First-principles data

HISS gives an O vacancy near the interface of orthorhombic HfO2(100) on amorphous Al2O3 (at a depth of 1.9 Å in amorphous Al2O3 from interface 2, 3-fold coordinated by Al) (remark: one site in one model; not converged with the cell's size; a lower structure may be missing; the same calculation in HSE06 missed its lab check) a transition level above valence band of orthorhombic HfO2 (+2/0) of 4.44 eV.

HSE predicts that an O vacancy with added H near the interface of orthorhombic HfO2(100) on amorphous SiO2 (0.7 Å deep in the o-phase HfO2, relative to interface 1) (remark: one site in one model; a metastable level; the passivant doesn't stay bonded at the defect; the defect moves or rebonds away from this site; its depth differs with its charge; this method missed its lab check) has a transition level above valence band of orthorhombic HfO2 (+3/+2) of 5.73 eV.